Calculated properties

- adsorbed Ta(CH₃CH(CH₂)CH₃)(CH₃)₃Cl on the aluminum-terminated (110) surface of Al₃Ta: rev-vdW-DF2 (remark: some starts fell apart, so it may be short-lived) Ta-Cl bond length within the adsorbate 2.67 Å